{"compound": "amorphous InGaZnO4 of low density (5.53 g/cm³)", "system": "Ga atom (neighbours O at 1.81, 1.82 and 1.85 Å; nearest metal Zn at 3.15 Å; 1.86 Å from the defect) with the most spin in its sphere at an O vacancy (charge +1; the missing O was bonded to 1 In, 1 Ga and 1 Zn; nearest metals Ga at 1.9 Å, In at 2.1 Å, Zn at 2.7 Å, Zn at 2.8 Å and Zn at 3.4 Å)", "method": "r2SCAN meta-GGA", "remark": "a learned potential made the glass; it may ionize in a larger cell; this form is never the stable one in HSE06", "l = 0 component of the spin population in the atom's PAW augmentation sphere [electrons]": 0.053, "p-electron spin moment of the atom within its PAW sphere [electrons]": 0.063, "atomic d spin population ρ_d within the PAW radius [electrons]": 0.011}